Simulation summary

formula	space group	method	result
F2 H1 Li1	#166	r²SCAN	band gap pressure coefficient 93.9 meV/GPa; calculated hydrostatic deformation potential of the gap (dE_g/dlnV) -4.62 eV; calculated dE_g^dir/d ln V -5.62 eV; bulk modulus −V(∂P/∂V) 49.2 GPa
Al1 Cu3 Sc2	#194	r²SCAN	mean atoms-in-molecules (AIM) basin volume for Sc 11.7 Å³; mean atoms-in-molecules (AIM) basin volume for Cu 18.7 Å³; mean atoms-in-molecules (AIM) basin volume for Al 12.9 Å³
La1 Na1 Pb2 S4	#139	r²SCAN	non-SOC r2SCAN band gap 1.16 eV
Ag3 F12 Zn4	#204	r²SCAN	elastic stiffness C11 139 GPa; elastic stiffness C12 81.9 GPa; elastic stiffness C44 30.4 GPa
Ag1 Pd1 Se2	#166	r²SCAN	elastic stiffness C11 126 GPa; elastic stiffness C12 65.0 GPa; elastic stiffness C13 74.4 GPa; elastic stiffness C33 103 GPa; elastic stiffness C44 21.3 GPa; elastic stiffness C14 11.4 GPa
Ba2 F5 O8 Si2 Y3	#32	r²SCAN	B/G 2.15; speed of sound (longitudinal) 5.76 km/s; transverse elastic wave velocity v_t 3.09 km/s; Debye sound velocity v_D 3.45 km/s; characteristic Debye temperature Θ 423 K; minimum lattice thermal conductivity 1.1 W/(m·K)
Ba4Pt2I	R-3m	r²SCAN+rVV10	volume per atom 40.6 A^3/atom
Ca1 Co1 La2	#166	r²SCAN	average Bader charge of Ca 0.08 e; average Bader charge of La 0.68 e; average Bader charge of Co -1.45 e